Formula & System & Method & Remark & Result \\
\hline
a-InGaZnO (In:Ga:Zn = 2:3:1) & In atom (bonded to 5 O; to 6 O without the defect; 3.99 Å from the defect) at an O vacancy (charge 0; the missing O was bonded to 1 In, 2 Ga and 1 Zn; nearest metals In at 1.6 Å, Ga at 1.7 Å, Ga at 2.3 Å, Zn at 2.8 Å and Ga at 3.4 Å) & HSE06 on r²SCAN geometries & such values missed their lab check, which had only other elements; a learned potential made the glass & quadrupole coupling C_Q of ¹¹⁵In -159 MHz \\
amorphous In-Ga-Zn oxide (In:Ga:Zn = 2:1:3) & In atom (bonded to 6 O; 3.93 Å from the defect) at an O vacancy (charge 0; the missing O was bonded to 2 In and 1 Zn; nearest metals In at 2.0 Å, Zn at 2.3 Å, In at 2.6 Å, Zn at 2.6 Å and In at 3.0 Å) & HSE06 on r²SCAN geometries & such values missed their lab check, which had only other elements; a learned potential made the glass; it may ionize in a larger cell & quadrupole coupling C_Q of ¹¹⁵In 228 MHz \\
amorphous In-Ga-Zn oxide (In:Ga:Zn = 3:2:1) & In atom (bonded to 6 O at 2.09 to 2.37 Å), defect-free, quenched sample 8 & r²SCAN with semicore states & such values missed their lab check, which had only other elements; a learned potential made the glass & quadrupole coupling C_Q of ¹¹⁵In -147 MHz \\
amorphous In-Zn oxide (In:Zn = 1:1) & In atom (bonded to 6 O; 3.91 Å from the defect) at interstitial H (charge +1; as a hydroxyl; nearest metals Zn at 2.2 Å, In at 2.6 Å, In at 2.7 Å, In at 2.7 Å and In at 2.9 Å) & r²SCAN & such values missed their lab check, which had only other elements; a learned potential made the glass & quadrupole coupling C_Q of ¹¹⁵In 275 MHz; field-gradient asymmetry η 0.66 \\
amorphous In2O3 & In atom (bonded to 6 O; 2.90 Å from the defect) at interstitial H (charge -1; as a hydroxyl; nearest metals In at 2.4 Å, In at 2.6 Å, In at 2.6 Å, In at 2.9 Å and In at 2.9 Å) & LAK on r²SCAN geometries & such values missed their lab check, which had only other elements; a learned potential made the glass; it may ionize in a larger cell; metals trap two of the electrons, and in HSE06 such forms are almost never as stable as charge +1; includes a lasting rearrangement of the glass & quadrupole coupling C_Q of ¹¹⁵In 274 MHz \\
a-InGaZnO (In:Ga:Zn = 5:1:6) & In atom (bonded to 4 O; to 5 O without the defect; 2.74 Å from the defect) at interstitial H (charge -1; as a hydroxyl; nearest metals Zn at 2.2 Å, Zn at 2.4 Å, In at 2.5 Å, Zn at 2.7 Å and In at 2.7 Å) & LAK on r²SCAN geometries & such values missed their lab check, which had only other elements; a learned potential made the glass; it may ionize in a larger cell; metals trap two of the electrons, and in HSE06 such forms are almost never as stable as charge +1 & quadrupole coupling C_Q of ¹¹⁵In 182 MHz \\
amorphous indium-zinc oxide (5:1 In:Zn) & In atom (neighbours O at 1.99, 2.02, 2.07 and 2.08 Å; nearest metal In at 3.25 Å; 2.17 Å from the defect) at an O vacancy (charge +2; the missing O was bonded to 3 In; nearest metals In at 1.9 Å, In at 2.0 Å, In at 2.2 Å, In at 3.7 Å and In at 3.9 Å) & r²SCAN & such values missed their lab check, which had only other elements; a learned potential made the glass & quadrupole coupling C_Q of ¹¹⁵In 294 MHz; field-gradient asymmetry η 0.73 \\
a-InGaZnO (In:Ga:Zn = 3:1:1) & In atom (bonded to 5 O; 2.97 Å from the defect) at interstitial H (charge -1; as H on metal; nearest metals Zn at 1.6 Å, In at 1.9 Å, In at 3.0 Å, In at 3.4 Å and In at 3.5 Å) & HSE06 on r²SCAN geometries & such values missed their lab check, which had only other elements; a learned potential made the glass; usually not the lowest form at this charge & quadrupole coupling C_Q of ¹¹⁵In -208 MHz \\